MgZnGeO4 (space group P4122, no. 91); r2SCAN shifted to the HSE06 gap; direct optical absorption onset E_onset at 1 μm⁻¹: 4.89 eV; calculated absorption onset relative to the band gap: 0.73 eV; direct optical absorption onset E_onset at 10 μm⁻¹: 5.38 eV; direct contribution to the absorption coefficient at 589 nm: 0.00 per μm; photovoltaic efficiency limit of a 0.5 μm film from direct optical transitions: 0.0 %
Ac4Co3FeO12 (space group P-1, no. 2); r2SCAN+U; electron effective mass me* along the c direction: 0.42 m_0; me* along a: 1.8 m_0; me*[010]: 2.1 m_0
CaGeTe2 (space group R-3m, no. 166); r2SCAN + SOC; hole-band spin splitting: 0.00 meV; valence-band linear Rashba/Dresselhaus spin-splitting coefficient: 0.00 eV Å; conduction-band spin-orbit splitting ΔSO: 0.20 eV; spin-splitting energy ΔE (CB): 0.00 meV; linear spin-splitting coefficient of the conduction band: 0.00 eV Å
Sr2InAl (space group Amm2, no. 38); DFT-r2SCAN; principal component of the electric field gradient at the indium site: 12.5 ×10²¹ V/m²; EFG asymmetry parameter η at the In site: 0.03; magnitude of CQ(In): 233 MHz; frequency of the uppermost In NQR line: 38.9 MHz; principal component of the electric field gradient at the aluminum site: 2.12 ×10²¹ V/m²; EFG asymmetry parameter η at the Al site: 0.15